Computed values

surface reaction Zn(C2H5)(ads) + IrF6(ads) → Zn(C2H5)F(ads) + IrF5(ads) on Ir(111) | rev-vdW-DF2 | Ir-F separation at the saddle point for the dissociating bond 2.57 Å | r(Zn···F) of the newly forming bond in the transition structure 1.92 Å | abs(ν_imag) at the TS, rigid slab 151 cm-1 | net Bader charge of the adsorbate at the transition state -0.86 e | zero-point energy contribution to the forward activation barrier -0.05 eV